First-principles data

formula, symmetry, system, functional, remark, result
perfect crystal of fcc Ir, -, "tension normal to (111) at 0 K, lateral lattice fixed, no shear, smallest cell so no slip is possible, tensile stress positive", r2SCAN meta-GGA, -, axial stress at an applied strain of 0% 0.1 GPa; axial stress at an applied strain of 3% 19.2 GPa; axial stress at an applied strain of 6% 33.4 GPa; axial stress at an applied strain of 9% 43.4 GPa; axial stress at an applied strain of 12% 49.8 GPa; axial stress at an applied strain of 15% 53.0 GPa
gas-phase dissociative electron attachment e⁻ + CH2OMe → OCH3 + CH2⁻, -, parent molecule: methoxymethyl radical, B2GP-PLYP-D3(BJ)//ωB97X-D3(BJ), not checked against measurements, 0 K thermochemical limit for the reaction 3.57 eV
an isolated pair of neutral Co and Mo atoms, -, "lowest electronic state found, relative to the separate atoms", scalar-relativistic MP2, not checked against measurements, interatomic potential at 0.3 Å 7399.2 eV; interatomic potential at 0.35 Å 4949.3 eV; interatomic potential at 0.4 Å 3447.8 eV; interatomic potential at 0.45 Å 2458.1 eV; interatomic potential at 0.5 Å 1796.3 eV; interatomic potential at 0.6 Å 996.3 eV
a-InGaZnO (In:Ga:Zn = 5:1:6), -, "O atom (bonded to 2 In and 1 Zn; to 2 In and 2 Zn without the defect; 3.73 Å from the defect) at interstitial H (charge +1; as a hydroxyl; nearest metals Zn at 2.5 Å, Zn at 2.6 Å, In at 2.7 Å, In at 3.0 Å and Zn at 3.3 Å)", HSE06 on r2SCAN geometries, such values missed their lab check; a learned potential made the glass, C_Q (e²qQ/h) of ¹⁷O 4.64 MHz
gaseous Ti(OMe)4(OH2), -, name: aquatetramethoxotitanium, PBE0-D3(BJ)//ωB97X-D3(BJ), not checked against measurements, ionisation energy (vertical) 9.00 eV; adiabatic ionization energy 8.20 eV; adiabatic EA (anion relaxes to weakly associated fragments) 0.58 eV; vertical electron detachment energy of the weakly bound anionic fragment complex 1.57 eV
Hg2AsF6, C2/m, "structure optimized with r2SCAN, axes chosen so that b > c > a", r2SCAN + Boltzmann transport with a constant mean free path, "this method missed its lab check; without dispersion, so weakly bound layers or chains may lie too far apart; so anisotropic that a polycrystal's value can lie far from the mean; numerically unsure, as it hardly conducts in one direction", directionally averaged low-field Hall coefficient R_0 at T = 295 K 25.6 ×10⁻¹⁰ m³/C
RuCl4 adsorbed on CsCl-type RuSi(110) with Ru/Si termination, -, -, rev-vdW-DF2, this method missed its lab check on binding energies, "harmonic-oscillator adsorption free energy at 10 Pa, 200 °C -2.91 eV; harmonic-oscillator adsorption free energy at 10 Pa, 300 °C -2.62 eV; harmonic-oscillator adsorption free energy at 10 Pa, 400 °C -2.34 eV"
the aqueous equilibrium [WO2(C2H4NO2)(OH)(H2O)] + C2H5NO2 ⇌ [WO2(C2H4NO2)(C2H5NO2)(OH)] + H2O, -, "ligand, in any protonation state: glycinate", ωB97M-V/SMD//B3LYP-D4 with 12 explicit outer waters, "not checked against measurements, and ωB97M-V/SMD's mean absolute error on binding constants is 1.8 log units", log K_eq at 25 °C -2.1; ΔG°_rxn(25 °C) 11.9 kJ mol⁻¹
amorphous In-Ga-Zn oxide (In:Ga:Zn = 2:2:1), -, "O atom (bonded to 1 In, 2 Ga and 1 Zn; 3.40 Å from the defect) at interstitial H (charge -1; as a hydroxyl; nearest metals Ga at 2.4 Å, Zn at 2.4 Å, Ga at 2.6 Å, In at 2.8 Å and Zn at 2.9 Å)", LAK on r2SCAN geometries, "such values missed their lab check; a learned potential made the glass; it may ionize in a larger cell; metals trap two of the electrons, and in HSE06 such forms are almost never as stable as charge +1", C_Q (e²qQ/h) of ¹⁷O -3.00 MHz
"amorphous Si3N4 film surface with NH2 and NH site densities of 4.3 and 4.3 nm⁻², respectively", -, "reaction N-[C2H6ClSi]* + MoO2Cl2 → N-MoOCl2(O[C2H6ClSi])* at a full inhibitor layer of dichlorodimethylsilane (bound by SiMe2Cl2 + H* → SiC2H6Cl* + HCl; 2.6 per nm²), in-plane cell area 1.16 nm², pressure of the gas 10 Pa", transition-state theory on r2SCAN+rVV10, not checked against measurements; an unconfirmed saddle; its edge-sharing tetrahedra may be unusually reactive; one patch of a glass that a learned potential made; the slab has a lower form; with estimated vibrations, "lg(A/s⁻¹) for the forward reaction of the adsorbed reactant, T = 400 °C 13.2; log10 of the first-order rate constant for reaction of the adsorbed species, in s⁻¹, at 400 °C -4.1"
gas-phase reaction GeCl3Br⁻ → GeCl3⁻ + Br, -, -, ωB97M-V//ωB97X-D3(BJ), not checked against measurements, D(0 K) 1.29 eV
Sc5Si3, P63/mcm, -, optB88-vdW//rev-vdW-DF2, not checked against measurements, harmonic ΔG of formation at 200 °C -0.764 eV per atom; harmonic ΔG of formation at 300 °C -0.763 eV per atom; harmonic ΔG of formation at 400 °C -0.761 eV per atom